{"formula": "Mo2SeTe3", "sg": "P3m1", "case": "at 2 GPa", "xc": "PBE0@PBE", "computed E_g (direct) [eV]": 2.097}
{"formula": "WS2", "case": "freestanding sheet", "xc": "GLLB-SC", "computed E_g (direct) [eV]": 2.421}
{"formula": "Zr3CaBa2O9", "sg": "P-3m1, No. 164", "xc": "r2SCAN meta-GGA", "computed E_g (direct) [eV]": 3.998}
{"formula": "Sb4STe5", "sg": "Pm", "case": "+1.5% uniaxial strain along [001]", "xc": "PBE0", "computed E_g (direct) [eV]": 1.113}
{"formula": "27R-SiC", "case": "+4.5% uniaxial strain along [0001], other dimensions held", "xc": "HSE06 hybrid DFT", "computed E_g (direct) [eV]": 4.126, "observed": "unstrained SiC (3C, F-43m): smallest direct gap = 6.0 eV (298 K)"}
{"formula": "hexagonal diamond (C)", "xc": "DFT-LDA", "computed E_g (direct) [eV]": 4.933, "observed": "C (diamond, Fd-3m): smallest direct gap = 7.12 eV (single crystal, 133 K, reflectance)"}
{"formula": "α-KHF2", "sg": "I4/mcm, No. 140", "case": "-1.5% uniaxial strain along [100]", "xc": "SCAN", "computed E_g (direct) [eV]": 7.619}
{"formula": "Cu4InGa3O8", "sg": "P-3m1", "case": "+2% biaxial strain in the (10-10) plane", "xc": "optB88-vdW", "computed E_g (direct) [eV]": 1.027}
{"formula": "cuprite (Cu2O)", "xc": "RPBE", "computed E_g (direct) [eV]": 0.453, "observed": "band gap = 2.1 eV (298 K)"}
{"formula": "B1 PbS", "xc": "GW (G₀W₀@PBE)", "computed E_g (direct) [eV]": 0.806, "observed": "smallest direct gap = 0.41 eV (rocksalt, 300 K, direct)"}
{"formula": "AlB7N8", "sg": "Cmm2, No. 35", "case": "-3% uniaxial strain along [001]", "xc": "PBE+D3(BJ)", "computed E_g (direct) [eV]": 4.049}
{"formula": "Sn2HfSiO8", "sg": "Cmmm, No. 65", "case": "-1.5% biaxial strain in the (001) plane", "xc": "DFT (PBEsol)", "computed E_g (direct) [eV]": 2.354}